Computed values

4H-SiC(0001), with one H on each top Si atom, after adsorbing 1.0 HF per nm², 0.98 nm² cell by HSE06//r2SCAN+rVV10 (remark: a rebuilt layer, which a real surface needn't reach; on the hexagonally stacked one of this polytype's two terraces; r2SCAN+rVV10 missed its lab check on level shifts) => valence-band maximum (VBM) of the upper half-slab on the absolute vacuum scale -6.91 eV, conduction band edge of the slab's upper half on the absolute (vacuum) scale -3.27 eV
a rearranged form of bare monoclinic HfO2(001), after replacing 2.8 O per nm² by 2 Br each, 1.05 nm² cell by HSE06//r2SCAN+rVV10 (remark: a rebuilt layer, which a real surface needn't reach) => valence-band maximum (VBM) of the upper half-slab on the absolute vacuum scale -7.99 eV, conduction band edge of the slab's upper half on the absolute (vacuum) scale -3.12 eV
(10-10)-oriented β-phase Si3N4, starting from a bare surface, with 13.6 adsorbed Cl per square nanometer, 1.32 nm² surface cell by HSE06//r2SCAN+rVV10 (remark: a rebuilt layer, which a real surface needn't reach) => valence-band maximum (VBM) of the upper half-slab on the absolute vacuum scale -6.08 eV, conduction band edge of the slab's upper half on the absolute (vacuum) scale -4.50 eV
GaN(0001), with OH on three in four of the top Ga atoms and H2O on the rest, 1.05 nm² cell by r2SCAN+rVV10 (remark: the polar slab has an unscreened field) => valence-band maximum (VBM) of the upper half-slab on the absolute vacuum scale -6.54 eV, conduction band edge of the slab's upper half on the absolute (vacuum) scale -3.06 eV
hydroxylated bixbyite In2O3(111) (3.4 bridging OH/nm²) after adsorption of 4.5 HCl/nm², 1.78 nm² surface cell by r2SCAN+rVV10 (remark: a rebuilt layer, which a real surface needn't reach) => valence-band maximum (VBM) of the upper half-slab on the absolute vacuum scale -7.53 eV, conduction band edge of the slab's upper half on the absolute (vacuum) scale -5.91 eV
reconstructed fluorinated β-Ga2O3(010) with terminal and bridging F after adsorption of 0.7 HF/nm², 1.37 nm² surface cell by HSE06//r2SCAN+rVV10 (remark: a rebuilt layer, which a real surface needn't reach) => valence-band maximum (VBM) of the upper half-slab on the absolute vacuum scale -10.41 eV, conduction band edge of the slab's upper half on the absolute (vacuum) scale -5.73 eV
AlN(10-10), with one OH on each top Al and one H on each top N, after adsorbing 4.3 HCl per nm², 0.93 nm² cell by HSE06//r2SCAN+rVV10 (remark: a rebuilt layer, which a real surface needn't reach; the starting surface has a lower form) => valence-band maximum (VBM) of the upper half-slab on the absolute vacuum scale -8.24 eV, conduction band edge of the slab's upper half on the absolute (vacuum) scale -2.79 eV
surface-hydroxylated hexagonal La2O3(0001) with a rearranged, OH-bearing structure, after replacement of 2.5 × 10¹⁴ OH/cm² with Br, 1.20 nm² surface cell by r2SCAN+rVV10 (remark: a rebuilt layer, which a real surface needn't reach) => valence-band maximum (VBM) of the upper half-slab on the absolute vacuum scale -6.05 eV, conduction band edge of the slab's upper half on the absolute (vacuum) scale -1.89 eV
Si(111) with one H on every top Si atom after H→F exchange of 7.8 per nm², 1.15 nm² surface cell by HSE06//r2SCAN+rVV10 (remark: r2SCAN+rVV10 missed its lab check on level shifts) => valence-band maximum (VBM) of the upper half-slab on the absolute vacuum scale -7.07 eV, conduction band edge of the slab's upper half on the absolute (vacuum) scale -5.47 eV
hydroxylated anatase TiO2(001), with 4.7 terminal OH per nm², after adsorbing 0.8 HF per nm², 1.28 nm² cell by r2SCAN+rVV10 (remark: a rebuilt layer, which a real surface needn't reach) => valence-band maximum (VBM) of the upper half-slab on the absolute vacuum scale -7.81 eV, conduction band edge of the slab's upper half on the absolute (vacuum) scale -4.98 eV
initially clean, siloxane-capped alpha-quartz SiO2(0001) after adsorption of 0.7 × 10¹⁴ HCl molecules/cm², 1.44 nm² surface cell by r2SCAN+rVV10 (remark: a rebuilt layer, which a real surface needn't reach) => valence-band maximum (VBM) of the upper half-slab on the absolute vacuum scale -8.47 eV, conduction band edge of the slab's upper half on the absolute (vacuum) scale -2.15 eV
F/InP(110) with 10.9 F atoms nm⁻² adsorbed on the originally clean surface, 1.47 nm² surface cell by HSE06//r2SCAN+rVV10 (remark: a rebuilt layer, which a real surface needn't reach; r2SCAN+rVV10 missed its lab check on level shifts) => valence-band maximum (VBM) of the upper half-slab on the absolute vacuum scale -6.91 eV, conduction band edge of the slab's upper half on the absolute (vacuum) scale -4.62 eV
HCl-modified wurtzite ZnO(10-10) (6.0 molecules/nm² adsorbed on the clean surface), 1.34 nm² surface cell by r2SCAN+rVV10 => valence-band maximum (VBM) of the upper half-slab on the absolute vacuum scale -7.70 eV, conduction band edge of the slab's upper half on the absolute (vacuum) scale -5.98 eV
rearranged model of OH-containing a-Al2O3 with HCl adsorbed at an areal density of 3.6 nm⁻², 1.11 nm² surface cell by r2SCAN+rVV10 (remark: a rebuilt layer, which a real surface needn't reach; one patch of a glass that a learned potential made) => valence-band maximum (VBM) of the upper half-slab on the absolute vacuum scale -8.04 eV, conduction band edge of the slab's upper half on the absolute (vacuum) scale -2.57 eV
initially bare MgO(100), after replacing 2.8 O per nm² by 2 Br each, 1.41 nm² cell by r2SCAN+rVV10 (remark: a rebuilt layer, which a real surface needn't reach) => valence-band maximum (VBM) of the upper half-slab on the absolute vacuum scale -7.24 eV, conduction band edge of the slab's upper half on the absolute (vacuum) scale -2.78 eV
Si0.5Ge0.5(100), with OH on each dimer's Si and H on its Ge, on alternate sides of the row, 1.23 nm² surface cell by r2SCAN+rVV10 (remark: one random arrangement of the alloy) => valence-band maximum (VBM) of the upper half-slab on the absolute vacuum scale -4.70 eV, conduction band edge of the slab's upper half on the absolute (vacuum) scale -3.37 eV
a rearranged form of fluorinated monoclinic ZrO2(-111), with F, after replacing 2.3 O per nm² by 2 F each, 1.33 nm² cell by r2SCAN+rVV10 (remark: a rebuilt layer, which a real surface needn't reach) => valence-band maximum (VBM) of the upper half-slab on the absolute vacuum scale -9.14 eV, conduction band edge of the slab's upper half on the absolute (vacuum) scale -4.26 eV